Calculated properties

At the transition-state theory on rev-vdW-DF2//r²SCAN+rVV10 level, the reaction SiHCl3(g) → SiCl3* + H* (dissociative adsorption) at two neighbouring atoms of a step's edge (bare Si and bare Si) on otherwise H-terminated Si(001)-(2×1) with nonrebonded SB steps (periodic surface cell, 4.73 nm²) (remark: r2SCAN+rVV10 missed its lab check on barriers; a spin crossing wasn't calculated; its electronic state is in doubt) shows a log10 of the surface reaction rate constant in s⁻¹, starting from the adsorbed state, at 800 °C of 11.4 and a log10 of the surface reaction rate constant in s⁻¹, starting from the adsorbed state, at 1000 °C of 11.5.

At the RPA@PBEsol//r²SCAN+rVV10 level, ZnEt2 adsorbed on bare cubic TaN(100), distorted (coverage 0.65 per nm², intact) (remark: not checked against measurements; the thin slab distorts; the surface is metastable, as it has a lower form) shows an adsorption energy (negative if bound) of -1.00 eV.

According to scalar-relativistic CCSD(T), an isolated pair of neutral Ga and Re atoms (lowest electronic state found, head-on collision, by centre-of-mass energy) (remark: not checked against measurements; lacks spin-orbit coupling, which matters here) has a minimum interatomic separation R_min in a collision at 1 eV of 1.968 Å, a minimum interatomic separation R_min in a collision at 3 eV of 1.838 Å, a minimum interatomic separation R_min in a collision at 10 eV of 1.631 Å and a minimum interatomic separation R_min in a collision at 100 eV of 1.123 Å.

At the r²SCAN + SOC level, KNi2In9 (space group P6/mmm) (r2SCAN lattice parameters and atomic positions) shows a ρ₀λ product along a (constant mean free path approximation) of 27.9 ×10⁻¹⁶ Ω m², a (ρ₀λ)_c, constant mean free path of 17.3 ×10⁻¹⁶ Ω m² and a resistivity scaling figure of merit ρλ (constant-λ approximation, from orientation-averaged σ) of 23.2 ×10⁻¹⁶ Ω m².

At the r²SCAN+rVV10 level, Pca2₁ HfO2 with 3.12% Y on cation sites and 1.56% F on anion sites (fully relaxed at zero stress, one Hf31YO63F special quasirandom structure, uniform switching path that exchanges the polar and spacer layers) (remark: this method missed its lab check; another path to the same state is lower; real films switch at far lower fields) shows an intrinsic coercive field for forward switching, from the steepest slope of the energy path of 17.4 MV/cm and an intrinsic coercive field from the maximum slope of the switching path, backward of 15.5 MV/cm.

At the scalar-relativistic r²SCAN level, an isolated pair of neutral C and Tc atoms (lowest electronic state found, the interaction energy over the bare nuclei's repulsion) (remark: not checked against measurements) shows a screening function φ(0.45 Å) of 0.0883, a screening function φ(0.5 Å) of 0.0726 and a screening function φ(0.6 Å) of 0.0498.

According to r²SCAN, an O atom (bonded to 3 In; 3.24 Å from the defect) at interstitial H (charge +1; as a hydroxyl; nearest metals In at 2.6 Å, In at 2.6 Å, In at 2.8 Å, Ga at 3.3 Å and In at 3.3 Å) in InGaZnO4 (amorphous) (remark: such values missed their lab check; a learned potential made the glass) has a NQCC C_Q for ¹⁷O of 4.80 MHz and an EFG tensor asymmetry of 0.28.

According to RPBE, the exchange of a solute Mn atom with a neighboring Nb vacancy in Nb (space group Im-3m) (jump distance 2.86 Å, fractional displacement (0.5, 0.5, 0.5)) (remark: not checked against measurements) has a forward hop barrier of 0.81 eV.

According to transition-state theory on HSE06-D3(BJ)//r²SCAN+rVV10, the reaction SiH3Me → SiH2Me* + H* (SiH3Me = methylsilane) on 2×1 reconstruction of the Si0.5Ge0.5 (100) surface terminated with one chlorine per dimerized atom (at a gas pressure of 10 Pa, in a 1.22 nm² simulation cell) (remark: r2SCAN+rVV10 missed its lab check on sticking probabilities; one random arrangement of the alloy; with estimated vibrations) has a log10 of the first-order rate constant for reaction of the adsorbed species, in s⁻¹, at 250 °C of -5.9.

At the LAK level, Nb4B3C2 (space group Cmcm) (relaxed using the r2SCAN functional, c the shortest axis and b the longest) shows a ⟨v_F⟩ of 5.86 ×10⁵ m/s.

At the transition-state theory on PBEsol with r²SCAN+rVV10's prefactor level, a lone Ru adatom on 3% biaxially compressed Mo(110) (remark: not checked against measurements) shows a single-path hopping rate in the most favorable direction at 25 °C of 0.15 s⁻¹, a single-path hopping rate in the most favorable direction at 100 °C of 65 s⁻¹, a single-path hopping rate in the most favorable direction at 250 °C of 69000 s⁻¹ and a single-path hopping rate in the most favorable direction at 400 °C of 3.3e+06 s⁻¹.

According to optB88-vdW on rev-vdW-DF2 geometries, an ordered monolayer of the phosphonic acid C11H25O3P (R-PO(OH)2 → RPO3H* + ½ H2, R = undecyl) on (110) face of bare tungsten (packing density 3.54 molecules/nm², 1 per supercell) (remark: this kind of calculation missed its lab check; such changes were mostly too negative; noisy by about 0.05 eV) has an overlayer-induced change in work function ΔW of -2.00 eV.

At the rev-vdW-DF2 level, the reaction Ir(EtCp)(cod)* → Ir(EtCp)* + cod* on Al/Ir-terminated IrAl(110) (cod: 1,5-cyclooctadiene) (remark: this method puts whole depositions too far uphill) shows a reaction energy with each species adsorbed separately of -1.77 eV.

According to BEEF-vdW on rev-vdW-DF2 geometries, an ordered monolayer of the sulfonic acid C4H10O3S (R-SO3H → RSO3* + ½ H2, R = butyl) on (0001) face of bare cobalt (packing density 4.76 molecules/nm², 1 per supercell) (remark: not checked against measurements) has an energy change per molecule on reaction of the gas with the uncoated surface (negative if energy is released) of -1.11 eV and a bare-surface work function Φ_0 of 5.14 eV.

At the transition-state theory on rev-vdW-DF2//r²SCAN+rVV10 level, H2O adsorbed on a full inhibitor layer of chlorotrimethylsilane (bound by SiMe3Cl + H* → SiC3H9* + HCl; 2.5 per nm²) on amorphous HfO2 with 6.7×10¹⁴ OH/cm² (simulation cell cross-section 1.19 nm²) (remark: r2SCAN+rVV10 missed its lab check on layers' densities and losses; one patch of a glass that a learned potential made) shows an Arrhenius desorption activation energy of the intact molecule at 250 °C of 0.75 eV, a common logarithm of k_des in s⁻¹ for the molecularly adsorbed species leaving intact at 150 °C of 7.6, a common logarithm of k_des in s⁻¹ for the molecularly adsorbed species leaving intact at 250 °C of 9.3, a common logarithm of k_des in s⁻¹ for the molecularly adsorbed species leaving intact at 350 °C of 10.5 and a common logarithm of k_des in s⁻¹ for the molecularly adsorbed species leaving intact at 450 °C of 11.3.

According to HSE06 + one-dimensional multiphonon theory, P(Al) in alpha-Al2O3 (N↑ − N↓ equivalent to 1 μB at q = +1 and 0 μB at q = 0) (remark: one charge is never the lowest (negative U); such values missed their lab check badly, and real capture can be far faster) has a direct multiphonon hole capture cross-section at 300 K, charge state 0 of 1.9e-23 cm², a direct multiphonon hole capture cross-section at 150 K, charge state 0 of 1e-23 cm², a direct multiphonon hole capture cross-section at 450 K, charge state 0 of 9e-23 cm², a hole capture coefficient C_p at 300 K by direct multiphonon capture, initial charge state 0 of 1.5e-16 cm³/s and a local Arrhenius activation energy of the cross-section for capturing a hole at charge 0, near 300 K of 0.07 eV.

According to ωB97X-D3(BJ), the transition state of the gas-phase abstraction IrCl(CO)3 + H → Ir(CO)3 + HCl (doublet path) has an imag. freq. (abs. value) of 535 1/cm, a bond length d_Ir–H of the additional bond between the two reacting species of 1.85 Å, an Ir-H Mayer bond order (extra bond between the reactants) of 0.32, a Hirshfeld partial charge summed over the first reactant's atoms of -0.06 e and an integrated spin density on the atoms of reactant 1 of 0.93.

According to r²SCAN+rVV10, a 4-atom Ir cluster on the bare NiAl(110) surface (most stable flat-lying geometry) has a shortest Ir-Ir distance in the cluster of 2.43 Å, a distance to the nearest surface Al atom of 2.44 Å, a cluster net charge from Bader analysis of -3.94 e, a net spin magnetization of the cluster by Hirshfeld partitioning of 0.8 μB and a cluster adhesion energy referenced to the unrelaxed gas-phase cluster in its supported shape (positive means bound) of 12.38 eV.

At the PBEsol level, monoclinic HfO2, space group P21/c, doped with scandium (6.25% of cation sites) and containing 1.56% compensating oxygen vacancies (ε_xx = ε_yy = +3% referred to the polar phase's (111) plane, this phase's own lowest-energy orientation, one SQS realization, Hf30Sc2O63) (remark: not checked against measurements) shows a mean strain-clamped static permittivity, electronic plus ionic of 19.3, a clamped static out-of-plane κ for a long axis about 55° and a 2-fold axis about 55° to the film normal, the normal lying in the obtuse angle of 19.3, a mean optical dielectric constant of 5.04, a minimum principal static dielectric constant (clamped, constant strain) of 15.9, a median principal value of the static relative permittivity tensor, constant strain of 20.1 and a largest eigenvalue of the static dielectric tensor at fixed strain of 22.0.

According to transition-state theory on r²SCAN+rVV10, the reaction Si-O + H2 → Si-H + H-O of one molecule with one Si-O bond in organosilicate glass (SiCOH) with one methyl group to each Si (modelled as Si22C22O33H66) (at one 1.63 Å bond picked for a low product, with the attacked Si bonded to 3 O and 1 C, and the leaving O to 2 Si at an angle of 135° to the bond) (remark: not checked against measurements; the glass is a bond-switching model; no tunnelling or back reaction) has a log10 of the attempt frequency in s⁻¹ at 900 °C, including the zero-point energy factor of 11.7.

At the r²SCAN+rVV10 level, a 5-atom Sb cluster on TiN(111) capped by 1 ML NH occupying the N sites of the following layer (most stable flat-lying geometry) (remark: an idealized termination) shows a shortest Sb-Sb distance in the cluster of 2.71 Å, a distance to the nearest surface H atom of 2.87 Å, a cluster net charge from Bader analysis of -0.55 e, a net spin magnetization of the cluster by Hirshfeld partitioning of 0.0 μB and a cluster adhesion energy referenced to the unrelaxed gas-phase cluster in its supported shape (positive means bound) of 2.48 eV.

At the r²SCAN level, As(i) in bixbyite In2O3 (charge state +3) (remark: rough, as an atom is too loosely held to be harmonic) shows a radial force constant k_r between As and each of its 3 nearest O neighbours of 14.1 eV/Å² and an As–O stretching force constant for the 4th to 6th nearest O atoms of 0.1 eV/Å².

At the ωB97M-V//ωB97X-D3(BJ) level, the gas-phase dissociation TaH2F2⁻ → TaHF2 + H⁻ (remark: not checked against measurements; a ground state's spin is unsure) shows a dissociation energy at 0 K of 3.02 eV.

According to HSE06-D3(BJ)//r²SCAN+rVV10 with a CCSD(T) cluster correction, the etch step (*N)2(*NH)SiH + H2O(g) → (*N)2SiH(OH)···*NH2 (H2O adding across the Si-N back bond (to *NH)) on β-Si3N4(0001) with 6.0 NH2 and 6.0 NH per nm² (1.50 nm² cell) (remark: not checked against measurements) has an adsorption energy E_ads before reaction (negative = exothermic) of -0.41 eV and an energy change on forming the product from the separated reactants of 0.53 eV.